Computed values

| crystal | space group | case | method | remark | result |
|---|---|---|---|---|---|
| the reaction Ti(CH3CH(CH2)O)(CH3CH(CH3)O)3* → Ti(CH3CH(CH3)O)3* + CH3CH(CH2)O* on Si/Ti-terminated C54-TiSi2(131) (axes a < b < c) | - | - | harmonic transition-state theory on optB88-vdW//rev-vdW-DF2 | the same calculation in rev-vdW-DF2 missed its lab check on barriers; the saddle has no imaginary mode on a rigid slab | 200 °C forward rate constant, log10(k/s⁻¹) 11.8; 300 °C forward rate constant, log10(k/s⁻¹) 12.0; 400 °C forward rate constant, log10(k/s⁻¹) 12.1; log10 of the site-normalized backward rate constant in s⁻¹ at unit coverages, 300 °C -1.6 |
| BN | F-43m, cubic | struck B lattice atom, struck atom bonded to 4 N, 97.2 eV transferred, single event, 184 atoms per cell, 0 K, initial momentum along [-1 0.15 0.55], 46° off the direction to a bonded atom, N lying 2.9 Å downrange at a lateral offset of 0.7 Å | r2SCAN molecular dynamics | - | PE at 2.17 fs, referenced to the perfect lattice 9.15 eV; PE at 3.01 fs, referenced to the perfect lattice 12.73 eV; PE at 4.45 fs, referenced to the perfect lattice 21.77 eV; PE at 7.01 fs, referenced to the perfect lattice 50.52 eV; PE at 10.07 fs, referenced to the perfect lattice 29.90 eV; PE at 15.35 fs, referenced to the perfect lattice 47.93 eV |
| In-Ga-O in the amorphous phase (In:Ga at. ratio 1:2) | - | O atom (bonded to 2 In and 1 Ga; 3.66 Å from the defect) at an O vacancy with one H 3.6 Å away (charge -1; as H on metal; the missing O was bonded to 1 In and 2 Ga; the metals nearest to the vacant site are In at 1.5 Å, Ga at 1.7 Å, In at 2.5 Å, Ga at 3.0 Å and Ga at 3.3 Å) | r²SCAN | not checked against measurements; a learned potential made the glass; metals trap two of the electrons, and in HSE06 such forms are almost never as stable as charge +1; without the cell's charged background, about 0.2 eV higher per unit of positive charge; with the core hole its sign may differ | initial-state O 1s core-level shift (CLS) from the mean O binding energy in the defect-free film -0.03 eV; O 1s binding energy shift in the initial-state approximation, relative to the same atom without the defect -0.07 eV |
| Si(100)-(2×1), with one H on each dimer atom | - | band of the bend of SiH bonded to three Si (2 modes per cell) at the reacting site before the step Si-H* + Hf(NEtMe)4 → Si-NEtMe* + HfH(NEtMe)3, 1.2 nm² cell | r2SCAN+rVV10 | not checked against measurements | IR intensity per cell with the field normal to the surface 0.2 km/mol |
| InAlP2 | P-4m2, tetragonal | In-site Zn | HSE | not checked against measurements | maximum stable charge state, q_max 0.00 e; minimum stable charge q_min -1 e |
| hydroxylated anatase TiO2(001) surface (4.7 terminal OH/nm²) | - | C atom (bonded to 2 H and 2 C; one of 2 alike) of intact adsorbed trimethyl(pyrrolidino)silane, θ = 0.78 nm⁻² | HSE06 ΔSCF on r2SCAN+rVV10 geometries | not checked against measurements; the real surface's full reconstruction is left out; at best metastable, as a reacted form is lower | core-level C 1s binding-energy shift (relative to C bonded to 2 H and 2 C in gaseous SiMe3(NC4H8)) -0.32 eV |
| RuTi | Pm-3m, cubic | Ti-site Sb, chemical potentials bounded by the elemental phases or spontaneous vacancy formation, competing compounds not considered | optB86b-vdW on r2SCAN geometries | not checked against measurements | dissolution energy of Sb from bulk Sb (Ru-rich) -0.31 eV; dissolution energy of Sb from bulk Sb (Ti-rich) 1.22 eV |
| zinc blende ZnS(110), unpassivated | - | etch step HF(g) → F (on 1 Zn) + H (on 1 S), with the surface's Zn-S parted (HF splitting its H-F bond, starting over Zn and S), 1.22 nm² slab cell | ωB97M-V//r2SCAN+rVV10 | not checked against measurements | adsorption energy of the unreacted molecule (negative = exothermic) -0.58 eV; relative energy of the most energetically favourable product found for the same dissociation (separated reactants taken as zero, bonding possibly unlike that in the equation) 0.19 eV |
| β-Si3N4(0001) surface with 6.0 NH2 and 6.0 NH groups per nm² | - | etch step (*N)SiF3 + ClF3(g) → *N(ClF2) + SiF4(g) (ClF3 breaking the last Si-N back bond; once the site has reacted with 2 HF), 1.50 nm² slab cell | r2SCAN+rVV10 | not checked against measurements | E_rxn, isolated reactants to isolated products -2.54 eV |
| Ge–O bond cleavage in Ge(OGeH3)2(OH)-OGeH3 (a cluster model of GeO2) by H2O2 in aqueous solution with the reagent's O–O bond left intact | - | 3 additional explicit water molecules, 1 M etchant, associative mechanism | ωB97M-V/C-PCM//B3LYP-D4 | this method missed its lab check | activation free energy at 25 °C (largest rise from the reactants or any earlier minimum) 68.5 kJ/mol; log10 of the pseudo-first-order Eyring rate constant per bond in s⁻¹ at 25 °C and 1 mol/L etchant 0.8 |
| HfO2 | Pca21, orthorhombic | complex of Hf-site Sr and O-site N, charge 0, spin 1/2, on the O site with 3 Hf at a mean 2.10 Å, about C1 symmetry, nucleus: Hf with 6 O at 1.99 to 2.25 Å and 1 N at 2.16 Å, 2.16 Å from the atom with the most spin | DD-PBE0 on HSE06 geometries | the electron may be partly the host's own | ∫(ρ↑ − ρ↓) dV over the atom's Voronoi cell -0.009 electrons |
| AuAl2 | Fm-3m, cubic | Au-site Pt | PBEsol on r2SCAN geometries | not checked against measurements | solution energy of Pt relative to bulk Pt and bulk Au -1.40 eV |